## CH3CH2I* → CH3CHI* + H* on Ru(0001) already carrying 2.0 × 10¹⁴ CH2CHCHCH2/cm², in-plane cell area 1.02 nm²
harmonic transition-state theory on RPBE//rev-vdW-DF2 results
remark: any barrier to entering the layer is left out; only an estimate, as no saddle converged; further bonds break past the saddle
log10 of the reaction probability per collision from the gas (300 °C, if the layer doesn't block it): -14.8